Calculated properties

Compound  Symmetry  Case  Theory  H⁺ formation energy at the hydrogen donor level [eV]
Cs2LiAsO4  Cmc21, #36  hydrogen in an interstitial position (H(i))  derived from HSE06, and from the study of a defect (r2SCAN, against HSE06's band edges)  2.04
K2Zn2O3  P21/c, #14  hydrogen in an interstitial position (H(i))  derived from HSE06, and from a hydrogen-like model (on r2SCAN's band mass), and from the study of a defect (r2SCAN, against HSE06's band edges)  1.96